Computed values

* L10 iron palladium, transition: Curie: r²SCAN linear response mean-field Curie temperature by linear response 1246 K, Curie-Weiss temperature by linear response 1246 K, magnon bandwidth by linear response 319 meV, spin-wave stiffness by linear response 490 meV Å²